Simulation summary

ZrCrZn<sub>11</sub> (No. 12)
functional: DFT-r2SCAN
plasma frequency: 3.16 eV
r.m.s. Fermi speed: 4.73 ×10⁵ m/s
resistivity–mean free path product (ρλ): 25.8 ×10⁻¹⁶ Ω m²
smallest principal plasma frequency: 2.71 eV
largest intraband plasma frequency: 3.62 eV
electrical resistivity times electron mean free path (ρ·λ) for transport along the best axis: 20.5 ×10⁻¹⁶ Ω m²